DFT results

1. SbMe3 adsorbed on α-cristobalite SiO2(101) with 4.9 single silanols per nm², coverage 0.61 per nm², intact: ωB97M-V//r²SCAN+rVV10 (remark: the same calculation in r2SCAN+rVV10 missed its lab check) adsorption energy (negative if bound) -0.51 eV